{"formula": "bare (0001)-oriented ruthenium surface", "case": "surface Ru atom (bonded to H and 9 Ru; level with the adsorbate-free surface's top heavy atom) beside intact adsorbed (3-aminopropyl)triethoxysilane, adsorption density 0.63 nm⁻²", "xc": "PBEsol ΔSCF on r2SCAN+rVV10 geometries", "remark": "its lab check passed, but had no case like this", "Ru 3d5/2 core-level binding energy (CLBE, Fermi-level reference, aligned to one measured peak) [eV]": 279.69, "binding energy offset of the ruthenium 3d5/2 photoemission peak from the substrate's own peak [eV]": -0.30}